Computed values

Compound; System; Functional; Remark; Result
the reaction CH2CH* → C2H2* + H* on Pt(111); -; rev-vdW-DF2; -; "C-H distance in the transition state (breaking bond) 1.45 Å; magnitude of the transition state's imaginary frequency (rigid slab) 711 cm-1; net Bader charge on the adsorbate in the transition state -0.02 e; zero-point correction to the forward barrier -0.12 eV"
an antiparallel bilayer of WS2 on MoS2 midway between AbA BaB and AbA CbC stacking; sites lettered from the bottom, anions in capitals, strained to a common lattice, doped by two symmetric gates, carriers at 300 K, atoms held fixed; DFT (LDA); not checked against measurements; "electronic free energy relative to AbA BaB stacking with 3×10¹³ holes per cm² 29.15 meV per unit cell; electronic free energy relative to AbA BaB stacking with 1×10¹³ holes per cm² 28.14 meV per unit cell; electronic free energy relative to AbA BaB stacking with 0.3×10¹³ holes per cm² 27.69 meV per unit cell; electronic free energy relative to AbA BaB stacking with no carriers 27.48 meV per unit cell; electronic free energy relative to AbA BaB stacking with 0.3×10¹³ electrons per cm² 27.57 meV per unit cell; electronic free energy relative to AbA BaB stacking with 1×10¹³ electrons per cm² 27.75 meV per unit cell"
the reaction Co(tmeda)Cl2* + Si* → Co(tmeda)Cl* + SiCl* on Si-terminated CoSi2(111); tmeda: tetramethylethylenediamine; rev-vdW-DF2; this method puts whole depositions too far uphill; reaction energy (each species adsorbed separately) -1.22 eV
[Ti(OH)₄(H₂O)₂] (solvent: water); singlet octahedral complex; B3LYP-D4/C-PCM with 12 explicit outer waters; -; "mean bond length from Ti to hydroxide 1.876 Å; mean bond length from Ti to water 2.389 Å; mean number of hydrogen bonds donated to the outer waters 7; mean number of hydrogen bonds accepted from the outer waters 6"